Within PBEsol, a neutral native chlorine interstitial in RbMgBiCl6 (P312) (27-atom cell, from the pure elements) is found to have a ΔE_f of 1.01 eV.